Mg2Zn2S3Te (P3m1) by DFT (PBEsol) → G_VRH 19.92 GPa, Young's modulus (Voigt–Reuss–Hill average) 53.52 GPa, single-crystal elastic constant C11 83.99 GPa, single-crystal elastic constant C12 44.17 GPa, single-crystal elastic constant C13 38.25 GPa, single-crystal elastic constant C33 106.1 GPa
CsSnSbBr6 (P312) by MS2 (remark: doubtful: it includes the strain energy of another functional's geometry) → formation energy -1.0 eV per atom
TiCuAl (Imma) by HSE06 hybrid DFT (remark: doubtful: it includes the strain energy of another functional's geometry) → formation energy -0.4 eV per atom
Ti2Ta2Mo (P-1) by HSE06 hybrid DFT → average DOS within approximately ±0.4 eV of the Fermi level 0.883 states/eV per atom
ordered Mg0.75Hg0.25S (P-43m) by DD-RSH-CAM → calculated minimum vertical band gap 3.566 eV
rhombohedral potassium iodate (R3m) by DFT (PBEsol) → wavenumber of the lowest-lying optical phonon at the Brillouin zone centre (negative if imaginary) 87.54 cm⁻¹
CaIn2TiO6 (R3), at a pressure of 9 GPa by HSE06+BSE (remark: doubtful: the reference from which the result counts may be unsound) → binding energy of the lowest zero-momentum exciton 0.558 eV
Al2In2N2PAs (Pmm2), +1% isotropic strain within the (100) plane by HSE06 hybrid DFT → average DOS within approximately ±0.2 eV of the Fermi level 0.071 states/eV per atom, strain energy Es 2.122 meV atom⁻¹, mean biaxial stress (tension positive) 1.914 GPa
RuNiCuAl2 (I4mm) by DFT (PBEsol) → single-crystal elastic constant C33 264.3 GPa, single-crystal elastic constant C44 118.1 GPa, polarization-averaged intraband plasma energy 5.101 eV, bare in-plane plasma frequency ωp,ab 5.230 eV, Drude plasma energy ħω_p along the c axis 4.831 eV, ρ × λ (directional average) 10.54 10⁻¹⁶ Ω m²
MoAgCu2 (Pmm2) by PET-OMAD-S (machine-learned potential) (remark: without LO-TO splitting) → highest-frequency Γ mode without LO–TO splitting 235 cm⁻¹
CoCu7 (Fm-3m) by HSE06 hybrid DFT (remark: not the ground state; doubtful) → wavenumber of the lowest-lying optical phonon at the Brillouin zone centre (negative if imaginary) 107.5 cm⁻¹
Hg2Zn4S5Se (R3m), +2% biaxial strain in the (0001) plane by HSE06 hybrid DFT → wavenumber of the lowest-lying optical phonon at the Brillouin zone centre (negative if imaginary) 23.82 cm⁻¹
scandium orthoniobate (ScNbO4) (Pnc2) by SevenNet-0 (machine-learned potential) (remark: without LO-TO splitting) → highest-frequency Γ mode without LO–TO splitting 795 cm⁻¹
ordered In0.8Al0.2P (R3m) by r2SCAN meta-GGA → electron effective mass m* 0.10 m_e
Zr2TiAuN (P4/mmm) by WC → magnetization M 0.1 μB per atom
ScAl2N3 (Imm2) by DFT (PBEsol) → ε(0) 10
ZrSbSe (Immm) by HSE06 hybrid DFT (remark: without LO-TO splitting) → highest-frequency Γ mode without LO–TO splitting 254 cm⁻¹
Zn2SnSiAs4 (I-4) by r2SCAN meta-GGA → average volume per atom 23 Å^3/atom
magnesium hafnate (MgHfO3) (R-3) by HSE06 hybrid DFT → calculated band gap 6.8 eV
Cu2AuIn (P4/mmm) by DFT (PBEsol) → wavenumber of the lowest-lying optical phonon at the Brillouin zone centre (negative if imaginary) 59.24 cm⁻¹
SiH3Br (Cmc21) by HSE06+D3 → wavenumber of the lowest-lying optical phonon at the Brillouin zone centre (negative if imaginary) 35.74 cm⁻¹
HfTiZn (P4/nmm) by r2SCAN meta-GGA → mass per unit volume 9.078 g/cc, mean nearest-neighbour (NN) spacing 2.791 angstrom, a-axis length 3.152 angstrom, lattice parameter c 10.74 angstrom, average nearest-neighbor distance at the 13-coordinate Zn site 2.960 angstrom
VRhSn (F-43m), in the TaRhSn lattice by r2SCAN meta-GGA → calculated minimum vertical band gap 1.042 eV
BeZn5S3Te3 (P3m1) by vdW-DF3-opt1 → formation energy -0.6 eV per atom